Calculated properties

PET-OMat-S (machine-learned potential) predicts that the (111) surface plane of Fe (space group Fm3̄m, no. 225) (t_film = 9.8 Å) has an E_surf of 2.49 J/m2. As measured, Fe (bcc, Im-3m) has a mean surface energy of 2.1 J/m².
r2SCAN meta-GGA gives the (101̄0) surface plane of delta′-NbN (space group P6₃/mmc, no. 194) (t_film = 10.2 Å) an E_surf of 2.45 J/m2.
DFT (PBEsol) gives the (010) surface plane of ordered AlAs₀.₅P₀.₅ (space group Pmc2₁, no. 26) (t_film = 13.6 Å) an E_surf of 0.75 J/m2.
DFT (PBEsol) predicts that the (001) surface plane of ZnWO₄ (space group P2/c, no. 13) (t_film = 4.9 Å) has an E_surf of 0.76 J/m2.
EAM (force field) predicts that the (112̄0) surface plane of FePt (space group R3̄m, no. 166) (t_film = 5.4 Å) has an E_surf of 2.82 J/m2.
DFT (PBEsol) gives the (100) surface plane of Co₂NiSi₆ (space group Immm, no. 71) (t_film = 3.8 Å) an E_surf of 1.80 J/m2.
RPBE gives the (100) surface of matlockite-type BaFI (space group P4/nmm) (6.9 Å film) (remark: doubtful: it includes the strain energy of another functional's geometry) an E_surf of 0.20 J/m2.
PBE+D3(BJ) predicts that the (112̄0) surface plane of wurtzite BP (t_film = 9.5 Å) (remark: doubtful: it includes the strain energy of another functional's geometry) has an E_surf of 2.12 J/m2.
PET-OMat-S (machine-learned potential) predicts that the (11-20) surface of InGaAlAs3 (space group P3m1) (6.2 Å film) has an E_surf of 0.56 J/m2.
r2SCAN meta-GGA gives the (112̄0) surface plane of AlBNSb (space group P3m1, no. 156) (t_film = 5.1 Å) an E_surf of 0.45 J/m2.
DFT (PBE) predicts that the (010) surface of monoclinic HfO2 (space group P21/c) (5.2 Å film) (remark: doubtful: it includes the strain energy of another functional's geometry) has an E_surf of 2.56 J/m2.
DFT (PBE) predicts that the (112̄0) surface plane of ordered Ga₀.₂Al₀.₈As (space group R3m, no. 160) (t_film = 4.1 Å) has an E_surf of 0.54 J/m2.